Crystal, Symmetry, Method, Result
orthorhombic ScMnGa4, "Pmma, #51", r2SCAN, n(Sc 3d) per atom summed over filled states 2.1; occupied Sc 3d band center relative to the Fermi level -2.17 eV; n(Mn 3d) per atom summed over filled states 5.6; occupied Mn 3d band center relative to the Fermi level -2.99 eV; n(Ga 4s) per atom summed over filled states 1.1; occupied Ga 4s band center relative to the Fermi level -6.59 eV
Ba2CaAlSn2, Ibam, r2SCAN, n(Ba 5p) per atom summed over filled states 6.0; occupied Ba 5p band center relative to the Fermi level -14.68 eV; n(Al 3p) per atom summed over filled states 2.1; occupied Al 3p band center relative to the Fermi level -3.61 eV; n(Sn 5s) per atom summed over filled states 1.6; occupied Sn 5s band center relative to the Fermi level -7.39 eV
tetragonal Mg8NiIn5, "I-4, #82", r2SCAN, n(Ni 3d) per atom summed over filled states 9.2; occupied Ni 3d band center relative to the Fermi level -1.62 eV; n(In 5s) per atom summed over filled states 1.6; occupied In 5s band center relative to the Fermi level -5.30 eV; n(In 5p) per atom summed over filled states 2.8; occupied In 5p band center relative to the Fermi level -2.59 eV
tetragonal Ca2AgGa7, "P-4m2, #115", r2SCAN, n(Ag 4d) per atom summed over filled states 9.7; occupied Ag 4d band center relative to the Fermi level -5.41 eV; n(Ga 4s) per atom summed over filled states 1.1; occupied Ga 4s band center relative to the Fermi level -6.82 eV; n(Ga 4p) per atom summed over filled states 2.4; occupied Ga 4p band center relative to the Fermi level -3.44 eV
SrAg2Zn4, I4/mmm, r2SCAN, n(Ag 4d) per atom summed over filled states 9.9; occupied Ag 4d band center relative to the Fermi level -4.99 eV; n(Zn 3d) per atom summed over filled states 10; occupied Zn 3d band center relative to the Fermi level -7.52 eV
rhombohedral Rb4Pu3HfSe8, "R-3m, #166", r²SCAN+rVV10, n(Se 4p) per atom summed over filled states 4.7; occupied Se 4p band center relative to the Fermi level -3.56 eV
monoclinic KCm2NbO6, "C2/m, #12", r2SCAN, n(Nb 4d) per atom summed over filled states 2.6; DOS-weighted average of E − E_VBM over occupied Nb 4d states -4.69 eV; n(O 2p) per atom summed over filled states 4.9; DOS-weighted average of E − E_VBM over occupied O 2p states -3.28 eV
Hf2Pd9Cu, P4/mmm, r2SCAN, n(Hf 5d) per atom summed over filled states 2.7; occupied Hf 5d band center relative to the Fermi level -3.23 eV; n(Pd 4d) per atom summed over filled states 9.3; occupied Pd 4d band center relative to the Fermi level -2.91 eV; n(Cu 3d) per atom summed over filled states 9.8; occupied Cu 3d band center relative to the Fermi level -1.93 eV